At the transition-state theory on HSE06-D3(BJ)//r2SCAN+rVV10 level, H2 adsorbed on O-bound Ru(CO)3(TMM·H) complex from the reaction of Ru(TMM)(CO)3 (TMM = trimethylenemethane) with surface O-H on amorphous Al2O3 having 7.2 OH per nm² (supercell area of 1.11 nm²) (remark: not checked against measurements; one patch of a glass that a learned potential made; the precursor's own reaction is doubtful; the slab has a lower form) shows a kB T² d ln k_des/dT for molecular desorption at 250 °C of 0.05 eV, a log10 of the rate coefficient for molecular desorption in s⁻¹ at 150 °C of 12.4, a log10 of the rate coefficient for molecular desorption in s⁻¹ at 250 °C of 12.6, a log10 of the rate coefficient for molecular desorption in s⁻¹ at 350 °C of 12.7 and a log10 of the rate coefficient for molecular desorption in s⁻¹ at 450 °C of 12.7.
According to transition-state theory on HSE06-D3(BJ)//r2SCAN+rVV10, bis(ethylcyclopentadienyl)ruthenium adsorbed on a full inhibitor layer of hexamethyldisilazane (bound by SiMe3(NHSiMe3) + H* → SiC3H9* + SiC3H11N; 0.7 per nm²) on methylated a-SiO2 representing SiOCH, with surface densities of 2.8 nm⁻² for Si-CH3 and 1.4 nm⁻² for OH (supercell area of 1.45 nm²) (remark: not checked against measurements; one patch of a glass that a learned potential made; the slab may have a lower form; with estimated vibrations) has a kB T² d ln k_des/dT for molecular desorption at 250 °C of 0.73 eV, a log10 of the rate coefficient for molecular desorption in s⁻¹ at 150 °C of 9.5, a log10 of the rate coefficient for molecular desorption in s⁻¹ at 250 °C of 11.2 and a log10 of the rate coefficient for molecular desorption in s⁻¹ at 350 °C of 12.3.
At the transition-state theory on optB88-vdW//r2SCAN+rVV10 level, HfCl4 adsorbed on a full inhibitor layer of pyrrole (bound by pyrrole → C4H4N* + ½ H2; 4.7 per nm²) on bare W(110) (1.48 nm² cell) (remark: not checked against measurements; with estimated vibrations) shows a kB T² d ln k_des/dT for molecular desorption at 250 °C of 0.64 eV, a log10 of the rate coefficient for molecular desorption in s⁻¹ at 150 °C of 8.8, a log10 of the rate coefficient for molecular desorption in s⁻¹ at 250 °C of 10.3 and a log10 of the rate coefficient for molecular desorption in s⁻¹ at 350 °C of 11.3.
According to transition-state theory on rev-vdW-DF2//r2SCAN+rVV10, dicarbonyl(methylcyclopentadienyl)(nitrosyl)molybdenum adsorbed on amorphous Si3N4 with 4.3 NH2 and 4.3 NH per nm² (1.16 nm² cell) (remark: not checked against measurements; one patch of a glass that a learned potential made; the slab has a lower form) has a kB T² d ln k_des/dT for molecular desorption at 250 °C of 0.65 eV, a log10 of the rate coefficient for molecular desorption in s⁻¹ at 150 °C of 10.3, a log10 of the rate coefficient for molecular desorption in s⁻¹ at 250 °C of 11.8 and a log10 of the rate coefficient for molecular desorption in s⁻¹ at 350 °C of 12.8.
At the transition-state theory on ωB97M-V//r2SCAN+rVV10 level, methoxo(methyl)bis(methylcyclopentadienyl)hafnium adsorbed on a full inhibitor layer of aniline (bound by aniline + OH* → C6H6N* + H2O; 4.2 per nm²), less one molecule per cell, on amorphous HfO2 with 6.7 OH per nm² (1.19 nm² cell) (remark: not checked against measurements; one patch of a glass that a learned potential made; with estimated vibrations) shows a kB T² d ln k_des/dT for molecular desorption at 250 °C of 1.00 eV, a log10 of the rate coefficient for molecular desorption in s⁻¹ at 150 °C of 6.8, a log10 of the rate coefficient for molecular desorption in s⁻¹ at 250 °C of 9.1 and a log10 of the rate coefficient for molecular desorption in s⁻¹ at 350 °C of 10.6.
According to transition-state theory on r2SCAN+rVV10, MoCl5 adsorbed on a full inhibitor layer of butanethiol (bound by BuSH → C4H9S* + ½ H2; 5.7 per nm²) on Ru(0001) (clean surface) (supercell area of 1.57 nm²) (remark: not checked against measurements; each molecule is taken to wait as the bound ion; the adsorbed precursor is ionized, so this holds only at about one per cell; with estimated vibrations) has a kB T² d ln k_des/dT for molecular desorption at 400 °C of 1.47 eV, a log₁₀ of the Arrhenius prefactor for desorption of the intact molecule, in s⁻¹, at 400 °C of 16.8, a log10 of the rate coefficient for molecular desorption in s⁻¹ at 250 °C of 2.7, a log10 of the rate coefficient for molecular desorption in s⁻¹ at 400 °C of 5.8 and a log10 of the rate coefficient for molecular desorption in s⁻¹ at 550 °C of 7.8.
According to transition-state theory on r2SCAN+rVV10, MoCl5 adsorbed on a full inhibitor layer of hexanethiol (bound by HexSH → C6H13* + S* + ½ H2; 2.6 per nm²) on Mo(110) (clean surface) (supercell area of 1.54 nm²) (remark: not checked against measurements; the adsorbed precursor is ionized, so this holds only at about one per cell; with estimated vibrations) has a kB T² d ln k_des/dT for molecular desorption at 400 °C of 1.87 eV, a log₁₀ of the Arrhenius prefactor for desorption of the intact molecule, in s⁻¹, at 400 °C of 16.8, a log10 of the rate coefficient for molecular desorption in s⁻¹ at 250 °C of -1.2, a log10 of the rate coefficient for molecular desorption in s⁻¹ at 400 °C of 2.9 and a log10 of the rate coefficient for molecular desorption in s⁻¹ at 550 °C of 5.4.
At the transition-state theory on r2SCAN+rVV10 level, MoF6 adsorbed on a full inhibitor layer of 3-hexyne (bound by hexyne → C6H9* + ½ H2; 2.8 per nm²), less one molecule per cell, on pristine TiN(100) (supercell area of 1.78 nm²) (remark: not checked against measurements; its electronic state is in doubt; with estimated vibrations) shows a kB T² d ln k_des/dT for molecular desorption at 400 °C of 4.89 eV, a log₁₀ of the Arrhenius prefactor for desorption of the intact molecule, in s⁻¹, at 400 °C of 17.8, a log10 of the rate coefficient for molecular desorption in s⁻¹ at 250 °C of -29.4, a log10 of the rate coefficient for molecular desorption in s⁻¹ at 400 °C of -18.8 and a log10 of the rate coefficient for molecular desorption in s⁻¹ at 550 °C of -12.2.